Computed values

Crystal  Symmetry  Method  Calculated smallest direct gap [eV]
monoclinic ordered Ge₀.₅Si₀.₅O₂  C2  HSE06@PBE  6.464